{"formula": "Sr2Sb2O2Te3", "sg": "C2/m", "xc": "r²SCAN+rVV10", "m* of holes at 11° from the normal to (100) [m0]": 0.14, "effective hole mass parallel to b [m0]": 0.26, "hole effective mass at 11° from the c axis [m0]": 0.86}
{"formula": "Rb4CuZn3F12", "sg": "I4/mmm", "xc": "r²SCAN", "mh (∥ ab) [m0]": 4.3, "hole effective mass along c [m0]": 13}
{"formula": "BaLa2CrO5", "sg": "Immm", "xc": "r²SCAN+U", "hole effective mass along c [m0]": 6.3, "effective hole mass parallel to b [m0]": 29}
{"formula": "CsLu(BH4)4", "sg": "I4_1/a", "xc": "r²SCAN", "mh (∥ ab) [m0]": 11, "hole effective mass along c [m0]": 8.0}
{"formula": "RbAgH2", "sg": "I-42d", "xc": "r²SCAN", "mh (∥ ab) [m0]": 1.4, "hole effective mass along c [m0]": 0.37}
{"formula": "Tl2DyGaI6", "sg": "R3", "xc": "r²SCAN+rVV10", "mh (∥ ab) [m0]": 0.66, "hole effective mass along c [m0]": 2.1}
{"formula": "Cs2RbSr2Br7", "sg": "I4/mmm", "xc": "r²SCAN+rVV10", "mh (∥ ab) [m0]": 4.2, "hole effective mass along c [m0]": 8.2}
{"formula": "SrZn(CN2)2", "sg": "Cmcm", "xc": "r²SCAN", "hole effective mass along c [m0]": 0.93, "effective hole mass parallel to b [m0]": 1.9, "hole effective mass along [100] [m0]": 8.0}
{"formula": "MgCdS2", "sg": "I-42d", "xc": "r²SCAN", "mh (∥ ab) [m0]": 1.3, "hole effective mass along c [m0]": 1.3}
{"formula": "CrSbI6", "sg": "C2", "xc": "r²SCAN+U+rVV10", "m* of holes at 17° from the normal to (100) [m0]": 0.91, "hole effective mass at 17° from the c axis [m0]": 2.3, "effective hole mass parallel to b [m0]": 2.4}
{"formula": "Ba3B2N4", "sg": "Immm", "xc": "r²SCAN", "effective hole mass parallel to b [m0]": 0.74, "hole effective mass along c [m0]": 1.5, "hole effective mass along [100] [m0]": 1.5}
{"formula": "Rb6Pd3Br4Cl8", "sg": "Amm2", "xc": "r²SCAN+rVV10", "hole effective mass along [100] [m0]": 2.0}
{"formula": "ThGeS4", "sg": "I41/amd", "xc": "r²SCAN+rVV10", "mh (∥ ab) [m0]": 1.4, "hole effective mass along c [m0]": 0.96}
{"formula": "melilite-type Pr2Be2GeO7", "xc": "r²SCAN", "mh (∥ ab) [m0]": 7.3, "hole effective mass along c [m0]": 9.4}
{"formula": "Cs4As3", "sg": "Cmcm", "xc": "r²SCAN+rVV10", "hole effective mass along c [m0]": 2.1, "hole effective mass along [100] [m0]": 6.0, "effective hole mass parallel to b [m0]": 6.3}
{"formula": "PbZrSiO5", "sg": "C2/c", "xc": "r²SCAN", "effective hole mass parallel to b [m0]": 0.79, "effective mass of holes at an angle of 8° to [101] [m0]": 1.7, "effective mass of holes at an angle of 2° to [10−1] [m0]": 2.7}